Computed values

With DFT (r2SCAN), we obtain for a Pd_Ge center in rutile GeO2 in P4_2/mnm (lowest-energy configuration for each charge state) (remark: not checked against measurements) a relaxation volume at charge -1, Fermi level at the top of the valence band of 9.5 Å3 and a relaxation volume ΔV_rel of the -1 charge state, Fermi energy at the conduction band edge of 1.3 Å3.
With DFT (r2SCAN), we obtain for N trapped at a vacancy of C in WC in P-6m2 (N with 6 W and 2 C neighbors) (remark: rough, from a coarse k-mesh) a defect relaxation volume of -0.8 Å3.
With DD-r2SCAN, we obtain for a Pt_Zn center in wurtzite ZnO in P6_3mc (lowest-energy configuration for each charge state) (remark: the spin is unsure; not checked against measurements) a relaxation volume at charge +2, Fermi level at the top of the valence band of 12.6 Å3, a relaxation volume ΔV_rel of the +2 charge state, Fermi energy at the conduction band edge of 17.6 Å3, a ∂E^f/∂ε_biax, (001) plane, tensile ε > 0, q = +2, EF = VBM of -224 meV/% and a dE_f/dε (uniaxial stress ∥ [100], tensile ε > 0, q = +2, EF = E_VBM) of -61 meV/%.
With hybrid DFT (HSE06), we obtain for the Y_Al–Zr_Al complex in 2H-AlN (lowest-energy configuration for each charge state) (remark: not checked against measurements) a relaxation volume at charge +1, Fermi level at the top of the valence band of 20.6 Å3, a relaxation volume ΔV_rel of the +1 charge state, Fermi energy at the conduction band edge of 27.6 Å3, a ∂E^f/∂ε_biax, (001) plane, tensile ε > 0, q = +1, EF = VBM of -423 meV/%, a strain derivative of the defect formation energy for uniaxial stress along [100] (tensile strain positive), charge state +1, EF at the VBM, minimum over defect orientations of -152 meV/% and a strain coefficient of the formation energy (tension positive) for uniaxial loading along [100] with free lateral relaxation, most positive over orientations, charge +1, Fermi level at EV of -149 meV/%.
With DFT (r2SCAN), we obtain for the F_O–Ga_Zr complex in monoclinic ZrO2 (lowest-energy configuration for each charge state) (remark: not checked against measurements) a relaxation volume at charge -2, Fermi level at the top of the valence band of 14.3 Å3, a relaxation volume ΔV_rel of the -2 charge state, Fermi energy at the conduction band edge of 14.0 Å3, a ∂E^f/∂ε_biax, (001) plane, tensile ε > 0, q = -2, EF = VBM of -181 meV/% and a dE_f/dε (uniaxial stress ∥ [100], tensile ε > 0, q = -2, EF = E_VBM) of -151 meV/%.
With DFT (r2SCAN), we obtain for the B_C–Si_C complex in 4H-SiC in P6_3mc (lowest-energy configuration for each charge state) (remark: not checked against measurements) an Ω_rel at q = 0 of 19.5 Å3, a slope of the defect formation energy versus biaxial strain in the (001) plane (tensile positive) for charge state 0 of -440 meV/%, a rate of change of the formation energy with uniaxial-stress tensile strain along [100], q = 0, lowest value over orientations of -225 meV/% and a rate of change of the formation energy with uniaxial-stress tensile strain along [100], q = 0, highest value over orientations of -87 meV/%.
Calculations on the Li_Be–Va_O complex in α-BeO (lowest-energy configuration for each charge state) with hybrid DFT (HSE06) (remark: not checked against measurements) yield a relaxation volume at charge -1, Fermi level at the top of the valence band of 2.4 Å3, a relaxation volume ΔV_rel of the -1 charge state, Fermi energy at the conduction band edge of -5.6 Å3, a ∂E^f/∂ε_biax, (001) plane, tensile ε > 0, q = -1, EF = VBM of -126 meV/%, a strain derivative of the defect formation energy for uniaxial stress along [100] (tensile strain positive), charge state -1, EF at the VBM, minimum over defect orientations of -52 meV/% and a strain coefficient of the formation energy (tension positive) for uniaxial loading along [100] with free lateral relaxation, most positive over orientations, charge -1, Fermi level at EV of -39 meV/%.
Calculations on the O_i–Va_Al complex in Ni2Al3 in P-3m1 (vacancy on Al Wyckoff site 2d) with DFT (r2SCAN) (remark: only metastable, as the same atoms are lower as a pair) yield a relaxation volume in a 180-site supercell of 1.9 Å3, a separation between the defect atom and its nearest Al neighbour of 1.86 Å, an offset of the O atom from the centre of the vacant lattice site of 1.86 Å and a Q_Bader(O), defect atom of -1.67 e.